Computed values

At the DFT (PBEsol) level, triclinic Sc₂Al₃InN₆ (space group P1) shows an E_form of -1.3 eV per atom.

According to MACE-MPA-0 (machine-learned potential), rhombohedral W₂MoPt (space group R3̄m) has an E_form of 0.2 eV per atom.

At the DFT (LDA) level, triclinic ordered SnS₁.₅Se₀.₅ (space group P1̄) (remark: doubtful: it includes the strain energy of another functional's geometry) shows an E_form of -0.5 eV per atom.

According to DFT (r2SCAN), monoclinic Fe₇Ga₃ (space group C2/m) has an E_form of -0.1 eV per atom.